Computed values

MS0 gives monoclinic Cu2VSeS3 (Cm) (remark: doubtful: it includes the strain energy of another functional's geometry) a mixing energy relative to Cu2VS4 and Cu2VSe4 in the P-42m structure of -1.762 meV atom⁻¹.